First-principles data

compound & functional & remark & result \\
\hline
CuAl$_{2}$(110) [I4/mcm] deposited on Rb$_{2}$HgO$_{2}$(001) [I4/mmm] & r²SCAN+rVV10 & this method failed a lab check: work of separation & work of separation 0.79 J/m2 \\
Ni$_{3}$Si(110) [Pm$\bar{3}$m] deposited on CuGaO$_{2}$(01$\bar{1}$2) [R$\bar{3}$m] & r²SCAN+rVV10 & this method failed a lab check: work of separation & work of separation 1.77 J/m2 \\
Re(0001) on Mo2N(100) (anti-anatase structure) & r²SCAN+rVV10 & - & work of separation 4.29 J/m2; W$_{ad}$ (capped at 2γ_metal) 4.29 J/m2; contact angle θ 70 °; vertical distance across the interface 2.15 Å \\
Mo$_{3}$Te$_{4}$(01$\bar{1}$2) [R$\bar{3}$] deposited on BiSe$_{2}$(100) [C2/m] & r²SCAN+rVV10 & this method failed a lab check: work of separation & work of separation 0.60 J/m2 \\
HfO$_{2}$(100) [Pca2$_{1}$] deposited on InNbO$_{4}$(010) [P2/c] & r²SCAN+rVV10 & - & work of separation 2.51 J/m2; minimum interfacial distance 2.14 Å; interface dipole potential step ΔV 0.91 eV \\
BeSe(110) [F$\bar{4}$3m] deposited on Gd$_{2}$O$_{3}$(110) [Ia$\bar{3}$] & r²SCAN+rVV10 & - & work of separation 1.96 J/m2; minimum interfacial distance 1.52 Å; interface dipole potential step ΔV 3.06 eV \\
WSi$_{2}$(101) [I4/mmm] deposited on ZrCoBi(110) [F$\bar{4}$3m] & r²SCAN+rVV10 & this method failed a lab check: work of separation & work of separation 2.91 J/m2 \\
NiMnSb(110) [F$\bar{4}$3m] deposited on Co$_{2}$MnGe(110) [Fm$\bar{3}$m] & r²SCAN+rVV10 & - & work of separation 3.67 J/m2; minimum interfacial distance 2.46 Å; interfacial contact potential -0.15 eV \\
Nb$_{2}$PdS$_{6}$ bilayer & r²SCAN+rVV10 & this method failed a lab check: work of separation & work of separation 0.347 J/m2 \\
AgI(110) [F$\bar{4}$3m] deposited on KPrO$_{2}$(0001) [R$\bar{3}$m] & r²SCAN+rVV10 & - & work of separation 0.43 J/m2; minimum interfacial distance 3.09 Å; interface dipole potential step ΔV 2.23 eV \\
Ba$_{2}$BiSbO$_{6}$(11$\bar{2}$0) [R$\bar{3}$] deposited on TiPtGe(110) [F$\bar{4}$3m] & r²SCAN+rVV10 & - & work of separation 2.62 J/m2; minimum interfacial distance 1.82 Å; interface dipole potential step ΔV -0.25 eV \\
ZrTe$_{2}$(0001) [P$\bar{3}$m1] deposited on Li$_{2}$S(111) [Fm$\bar{3}$m] & r²SCAN+rVV10 & this method failed a lab check: work of separation & work of separation 0.33 J/m2 \\
Au(111)/β-silicon nitride-type Si$_{3}$N$_{4}$(0001) & r²SCAN+rVV10 & this method failed its lab check & work of separation 0.94 J/m2; W$_{ad}$ (capped at 2γ_metal) 0.94 J/m2; contact angle θ 103 ° \\
Pm-3m MgAg(110) on P4mm BaTiO3(110) & r²SCAN+rVV10 & this method failed a lab check: work of separation & work of separation 1.48 J/m2 \\
AlF$_{3}$(10$\bar{1}$4) [R$\bar{3}$c] deposited on SrCN$_{2}$(01$\bar{1}$2) [R$\bar{3}$m] & r²SCAN+rVV10 & - & work of separation 1.14 J/m2; minimum interfacial distance 1.93 Å; interface dipole potential step ΔV 3.67 eV \\
HfO$_{2}$(111) [Fm$\bar{3}$m] deposited on BaHCl(001) [P4/nmm] & r²SCAN+rVV10 & - & work of separation 0.54 J/m2; minimum interfacial distance 2.66 Å; interface dipole potential step ΔV 0.11 eV \\